tetragonal AgAs2In3S2 [#115] by DFT-HSE06 → calculated Eg (direct) 0.64 eV
SiSe2 [Ibam] by DFT-HSE06 → calculated Eg (direct) 3.05 eV
orthorhombic lanthanum yttrium oxide [#73] by DFT-HSE06 → calculated Eg (direct) 5.24 eV, ρ_calc 5.55 g/cm^3, formation energy with respect to competing phases 32 meV per atom
hexagonal AgBaP [#194] by DFT-HSE06 → calculated Eg (direct) 1.19 eV
monoclinic MgI2·2H2O [#12] by DFT-HSE06 → calculated Eg (direct) 4.98 eV
trigonal Al2Cs2O7Sb2 [#164] by DFT-HSE06 → calculated Eg (direct) 4.82 eV
orthorhombic CdSSe4Zn4 [#44] by DFT-HSE06 → calculated Eg (direct) 2.30 eV, calculated electronic band gap Eg with SOC included 2.19 eV
monoclinic GeN3P [#9] by DFT-HSE06 → calculated Eg (direct) 5.31 eV, calculated electronic band gap Eg with SOC included 5.30 eV